Simulation summary

Q: What does transition-state theory on optB88-vdW//r2SCAN+rVV10 (no better than guessing on published processes) give for the initial uptake of tricarbonyl(trimethylenemethane)ruthenium after the inhibitor aniline (100 Pa; a layer with a one-molecule gap in each cell wherever it stays) on bare C54-TiSi2(001) vs. a-SiO2 (4.1 OH/nm²) (precursor at 10 Pa) (remark: r2SCAN+rVV10 missed its lab check on sticking probabilities; first steps on ideal surfaces, not a film's selectivity; one patch of a glass that a learned potential made; the limits are for a further step that takes 1 s or no time; the reference surface relaxed to a lower form; the slab has a lower form; this approach missed its lab check on selectivity; uptake on TiSi2(001) is rough)?
A: The lower-bound estimate of the decadic logarithm of the uptake-rate ratio of TiSi2(001) to SiO2 at 150 °C is -20.7, the lower-bound estimate of the decadic logarithm of the uptake-rate ratio of TiSi2(001) to SiO2 at 250 °C is -19.5, the lower-bound estimate of the decadic logarithm of the uptake-rate ratio of TiSi2(001) to SiO2 at 350 °C is -18.6, the upper limit of log10 of the uptake rate on TiSi2(001) over that on SiO2 at 150 °C is -11.6, the upper limit of log10 of the uptake rate on TiSi2(001) over that on SiO2 at 250 °C is -7.4 and the upper limit of log10 of the uptake rate on TiSi2(001) over that on SiO2 at 350 °C is -4.3.